infinite-layer LaNiO2 | HSEsol | c33: 284 GPa | c44: 47.2 GPa | c66: 95.9 GPa
monoclinic Na2CdGe2S6 (#9), on the r2SCAN structure | evGW0 | calculated electronic band gap: 4.31 eV
monoclinic BiVO2(SeO3)2 (#14) | MS2 | formation energy: -1.37 eV atom⁻¹
Ba2TiO4 (P21/c) | DFT (r2SCAN) | atomisation energy per atom: 6.15 eV atom⁻¹